DFT results

ScGe<sub>3</sub>(001) surface (Cmcm, orthorhombic), film 7.6 angstroms in thickness | r2SCAN+SOC | work function: 4.38 eV
NbPt (P4/mmm, tetragonal) | r2SCAN | density of states within about 0.4 eV of the Fermi level: 0.583 states/eV per atom
Mg<sub>2</sub>GeO<sub>4</sub> (I4<sub>1</sub>/amd, tetragonal), substitutional Mo on the Ge site, on 1 of 4 sublattice sites | TASK | net spin moment of the cell: 2.007 μB | largest spin moment on one atom: 1.713 μB
LaNi<sub>4</sub>Si (Cmmm, orthorhombic), substitutional Zr on the La site, on 1 of 6 sublattice sites | r2SCAN+rVV10+SOC (remark: doubtful: it includes the strain energy of another functional's geometry) | substitution energy: -0.21 eV
Co2Ga2Sn (P-3m1) | r2SCAN | formation energy: -0.04 eV/atom
HgZnSSe (Cm, monoclinic), substitutional N on the S site (next to 1 Hg and 3 Zn), on 1 of 9 sublattice sites | LDA (remark: doubtful: it includes the strain energy of another functional's geometry) | substitution energy: 2.66 eV
TiNb<sub>2</sub>Mo<sub>3</sub>(010) surface (Amm2, orthorhombic), film 9.1 angstroms in thickness | PET-MAD-S 1.6 (machine-learned potential) | surface energy: 2.56 J/m2
Y<sub>2</sub>Sc<sub>4</sub>Ge<sub>3</sub>O<sub>2</sub> (I4/mmm, tetragonal) | LDA | density of states within about 0.4 eV of the Fermi level: 0.520 states/eV per atom
MgLaZn<sub>2</sub>In (I-4m2, tetragonal) | r2SCAN | density of states within about 0.2 eV of the Fermi level: 0.512 states/eV per atom
InVCGe (R3m), sheet, 1 layer | LDA (remark: doubtful) | work function: 4.10 eV
HfZr<sub>2</sub>Ga<sub>2</sub> (P4/mbm, tetragonal), substitutional Al on the Ga site, on 1 of 12 sublattice sites | HSE12s | density of states within about 0.4 eV of the Fermi level: 0.869 states/eV per atom
ZrMo<sub>4</sub>(100) surface (I4/m, tetragonal), film 3.6 angstroms in thickness | HSE06 | work function: 4.20 eV
TaGa2Al (I4/mmm), (100) surface, 3.8 Å film | optB88-vdW | work function: 4.42 eV
RbCo<sub>3</sub>O<sub>6</sub>, film with its surfaces parallel to the (010) planes, thickness: approx. 13 Å, indexing: ordered cell | PBEsol | density of states within about 0.2 eV of the Fermi level: 0.508 states/eV per atom | spin polarisation near the Fermi level: -80.64 % | largest spin moment on one atom: 1.795 μB
Ti<sub>3</sub>W (Cmcm, orthorhombic) | EAM (force field) | volume: 17.3 Å³/atom
chalcopyrite AgGaSe<sub>2</sub>, substitutional Ti on the Ga site, on 1 of 8 sublattice sites | r2SCAN | substitution energy: -0.82 eV